DFT results

At the r²SCAN level, Al4As3In3P4 (R3m) (on the lattice of In3Al4P4Sb3) shows a min. optical phonon freq. at Γ (imag. as negative) of 32.76 cm-1.
According to r²SCAN, F6MoSr (P312) (+0.8% biaxial strain in the (11-20) plane) has a min. optical phonon freq. at Γ (imag. as negative) of -181.3 cm-1.
According to BEEF-vdW, HgInSc2 (Fm-3m) has a min. optical phonon freq. at Γ (imag. as negative) of 88.13 cm-1.
At the r²SCAN level, Cd2RaSb2 (P-3m1) shows a min. optical phonon freq. at Γ (imag. as negative) of 40.02 cm-1.
According to GGA-PBEsol, Al4N3P (Pmm2) has a min. optical phonon freq. at Γ (imag. as negative) of 163.4 cm-1.
According to GFN1-xTB (tight binding), Ga4P2AsSb (P3m1) has a min. optical phonon freq. at Γ (imag. as negative) of 27.88 cm-1.
According to SevenNet-l3i5 (machine-learned potential), Hf2O7Sc2 (C2/m) has a min. optical phonon freq. at Γ (imag. as negative) of 36.46 cm-1.
According to r²SCAN+D3(BJ), Ca2PdO4 (Cmmm) has a min. optical phonon freq. at Γ (imag. as negative) of 130.9 cm-1, a mean electronic dielectric constant ε_∞ of 4.602 and a zero-frequency electronic refractive index (directional average) of 2.145.
According to GGA-PBEsol, gamma′-Co3Ta (+0.75% biaxial strain in the (001) plane) has a min. optical phonon freq. at Γ (imag. as negative) of 168.8 cm-1.
At the optPBE-vdW level, chalcopyrite As2SnZn (I-42d) (-1% biaxial strain in the (001) plane) shows a min. optical phonon freq. at Γ (imag. as negative) of 58.49 cm-1.
At the HSE level, Mo2Ti (Cmmm) (on the lattice of TiNb2) shows a min. optical phonon freq. at Γ (imag. as negative) of 103.3 cm-1.
At the HSE level, Ag2F6Te (P-31m) shows a min. optical phonon freq. at Γ (imag. as negative) of -145.3 cm-1.
At the HISS+SOC level, chalcopyrite BCuSe2 shows a min. optical phonon freq. at Γ (imag. as negative) of 80.18 cm-1.
At the r²SCAN level, Cs2F6NaZn (Fm-3m) (at 4 GPa) shows a min. optical phonon freq. at Γ (imag. as negative) of 88.21 cm-1.
At the HSE06+D3(BJ) level, hexagonal HgO (+4.5% biaxial strain in the (11-20) plane) shows a min. optical phonon freq. at Γ (imag. as negative) of 31.18 cm-1.
According to r²SCAN, Ga4NAs2Sb (I-4) has a min. optical phonon freq. at Γ (imag. as negative) of 83.02 cm-1.
At the HSE level, Hf5Pd (P4/mmm) shows a min. optical phonon freq. at Γ (imag. as negative) of 53.52 cm-1.
According to r²SCAN+D3(BJ), CNH6F (R3m) (+1% biaxial strain in the (0001) plane) has a min. optical phonon freq. at Γ (imag. as negative) of 121.8 cm-1.
At the GGA-PBEsol level, Al3InP3Sb (Pmm2) shows a min. optical phonon freq. at Γ (imag. as negative) of 60.93 cm-1.
At the GGA-PBEsol level, AlSc4Zr (P4/mmm) shows a min. optical phonon freq. at Γ (imag. as negative) of 83.97 cm-1, an e-ph resistivity at room temperature (I ∥ ab) of 63.66 micro-ohm cm, a phonon-induced electrical resistivity in the c direction at room temperature of 81.55 micro-ohm cm, a λ of 0.455 and an electronic mean free path ℓ at room temperature of 2.481 nm.
According to r²SCAN, SrBiBS4 (C2/m) (-2.4% biaxial strain in the (100) plane) has a min. optical phonon freq. at Γ (imag. as negative) of 22.80 cm-1, a mean electronic dielectric constant ε_∞ of 6.336 and a zero-frequency electronic refractive index (directional average) of 2.517.
According to PET-OMat-S (machine-learned potential), InRh3 (Pm-3m) has a min. optical phonon freq. at Γ (imag. as negative) of 113.0 cm-1.
At the HSE level, OsP4 (C2221) (on the lattice of FeP4) shows a min. optical phonon freq. at Γ (imag. as negative) of 144.6 cm-1.
According to r²SCAN, BaGa3Pt (I4mm) has a min. optical phonon freq. at Γ (imag. as negative) of 74.77 cm-1.
At the r²SCAN level, GeCO2Cl (C2/m) shows a min. optical phonon freq. at Γ (imag. as negative) of 43.73 cm-1, a mean electronic dielectric constant ε_∞ of 3.124 and a zero-frequency electronic refractive index (directional average) of 1.767.
At the r²SCAN level, TiCr2 (Fd-3m) (+3% biaxial strain in the (001) plane) shows a min. optical phonon freq. at Γ (imag. as negative) of 217.7 cm-1.
At the r²SCAN+D3(BJ)-ATM level, CaIrO3-type GeMgO3 shows a min. optical phonon freq. at Γ (imag. as negative) of 128.5 cm-1, a mean electronic dielectric constant ε_∞ of 3.636 and a zero-frequency electronic refractive index (directional average) of 1.907. Experiment gives GeMgO3 (phase not stated) a refractive index of 1.755 (at 589 nm, middle principal value).
According to PET-OMAD-S (machine-learned potential), IrLiTe2 (P-3m1) (+2.25% shear strain between [11-20] and [1-100]) has a min. optical phonon freq. at Γ (imag. as negative) of 143.2 cm-1.
According to HSE, BeCu2SnSeS3 (P1) (at 20 GPa) has a min. optical phonon freq. at Γ (imag. as negative) of 42.49 cm-1.
According to HSE, N3Sc2Ti (Immm) (on the lattice of Sc2ZrN3) has a min. optical phonon freq. at Γ (imag. as negative) of 124.1 cm-1.
According to N12, N2Si (Pa-3) (-2% uniaxial strain along [111]) has a min. optical phonon freq. at Γ (imag. as negative) of 416.2 cm-1, a mean electronic dielectric constant ε_∞ of 5.366, a zero-frequency electronic refractive index (directional average) of 2.316 and a birefringence (n_e − n_o) of -0.029.
According to MACE-MPA-0+D3(BJ) (machine-learned potential), CdI2-type NiO2 (remark: doubtful: it relaxed to a cell whose proportions differ from the given one's by over 8%) has a min. optical phonon freq. at Γ (imag. as negative) of 435.9 cm-1.